{"compound": "hexagonal Mn₆ZnGe", "space_group": "P6̄m2", "method": "r²SCAN", "density [g cm⁻³]": 6.642, "mean NN distance [Å]": 2.723, "unit-cell edge length a [Å]": 5.504, "c-axis lattice parameter [Å]": 4.456, "mean bond length between the Zn site and its 12 nearest neighbours [Å]": 2.741}
{"compound": "monoclinic AuSnSb", "space_group": "C2", "method": "r²SCAN", "density [g cm⁻³]": 8.419, "mean NN distance [Å]": 2.680, "unit-cell edge length a [Å]": 8.064, "unit cell dimension b [Å]": 6.844, "c-axis lattice parameter [Å]": 6.934, "angle between the a and c axes of the conventional cell [deg]": 115.6}
{"compound": "monoclinic InScTl₂Se₄", "space_group": "P2/m", "method": "r²SCAN", "density [g cm⁻³]": 6.829, "mean NN distance [Å]": 2.888, "unit-cell edge length a [Å]": 6.983, "unit cell dimension b [Å]": 3.996, "c-axis lattice parameter [Å]": 8.064, "angle between the a and c axes of the conventional cell [deg]": 107.1}
{"compound": "orthorhombic WAlSe₄", "space_group": "Pmmm", "method": "r²SCAN", "density [g cm⁻³]": 6.602, "mean NN distance [Å]": 2.499, "unit-cell edge length a [Å]": 3.628, "unit cell dimension b [Å]": 8.515, "c-axis lattice parameter [Å]": 8.577, "mean bond length between the Se site and its 3 nearest neighbours [Å]": 2.518}
{"compound": "rhombohedral IrI₃", "space_group": "R3̄", "method": "r2SCAN+rVV10", "density [g cm⁻³]": 7.262, "mean NN distance [Å]": 2.670, "unit-cell edge length a [Å]": 6.826, "c-axis lattice parameter [Å]": 19.48, "mean bond length between the Ir site and its 6 nearest neighbours [Å]": 2.673, "measured": "IrI3 (monoclinic, C2/m): density 7.4 g/cm³"}
{"compound": "MgAl2Se4", "space_group": "I-42m", "method": "HSE06", "density [g cm⁻³]": 3.700, "mean NN distance [Å]": 2.431}
{"compound": "tetragonal Y₄CGe₂", "space_group": "I4/mmm", "method": "r²SCAN", "density [g cm⁻³]": 5.110, "mean NN distance [Å]": 2.577, "unit-cell edge length a [Å]": 4.685, "c-axis lattice parameter [Å]": 15.19, "mean bond length between the Ge site and its 9 nearest neighbours [Å]": 3.210}
{"compound": "cubic Ba₂GaVO₆", "space_group": "Fm3̄m", "method": "HSE06", "density [g cm⁻³]": 6.699, "mean NN distance [Å]": 2.086, "unit-cell edge length a [Å]": 7.868, "mean bond length between the V site and its 6 nearest neighbours [Å]": 1.894}
{"compound": "hexagonal Sc₆PtAl₂", "space_group": "P6̄2m", "method": "r²SCAN", "density [g cm⁻³]": 4.426, "mean NN distance [Å]": 2.887, "unit-cell edge length a [Å]": 8.028, "c-axis lattice parameter [Å]": 3.488, "average first-shell bond length around the Sc site [Å]": 3.202}
{"compound": "hexagonal Y₂PbC", "space_group": "P6₃/mmc", "method": "r²SCAN", "density [g cm⁻³]": 7.176, "mean NN distance [Å]": 2.716, "unit-cell edge length a [Å]": 3.655, "c-axis lattice parameter [Å]": 15.88, "mean bond length between the Pb site and its 12 nearest neighbours [Å]": 3.517}
{"compound": "monoclinic AgCu₈", "space_group": "C2/m", "method": "r²SCAN", "density [g cm⁻³]": 9.360, "mean NN distance [Å]": 2.511, "unit-cell edge length a [Å]": 10.98, "unit cell dimension b [Å]": 3.636, "c-axis lattice parameter [Å]": 5.770, "angle between the a and c axes of the conventional cell [deg]": 108.3}
{"compound": "hexagonal AuNiS₂", "space_group": "P6₃/mmc", "method": "r²SCAN", "density [g cm⁻³]": 7.676, "mean NN distance [Å]": 2.288, "unit-cell edge length a [Å]": 3.388, "c-axis lattice parameter [Å]": 13.92, "shortest interatomic distance involving Au [Å]": 2.298}
{"compound": "cubic K₂ZrPoO₆", "space_group": "Fm3̄m", "method": "r²SCAN", "density [g cm⁻³]": 5.625, "mean NN distance [Å]": 2.216, "unit-cell edge length a [Å]": 8.244, "mean bond length between the Zr site and its 6 nearest neighbours [Å]": 2.086}
{"compound": "tetragonal CaRhAs", "space_group": "P4₂/mmc", "method": "r²SCAN", "density [g cm⁻³]": 4.811, "mean NN distance [Å]": 2.484, "unit-cell edge length a [Å]": 4.539, "c-axis lattice parameter [Å]": 7.302, "mean bond length between the As site and its 2 nearest neighbours [Å]": 2.269}
{"compound": "monoclinic Ta₅Cu", "space_group": "C2/m", "method": "r²SCAN", "density [g cm⁻³]": 15.49, "mean NN distance [Å]": 2.722, "unit-cell edge length a [Å]": 9.490, "unit cell dimension b [Å]": 2.895, "c-axis lattice parameter [Å]": 8.370, "angle between the a and c axes of the conventional cell [deg]": 115.4}
{"compound": "tetragonal ordered MgHf₀.₅Zr₀.₅IrGa", "space_group": "P4̄m2", "method": "r²SCAN", "density [g cm⁻³]": 10.30, "mean NN distance [Å]": 2.793, "unit-cell edge length a [Å]": 4.498, "c-axis lattice parameter [Å]": 6.709, "mean bond length between the Ir site and its 14 nearest neighbours [Å]": 2.991}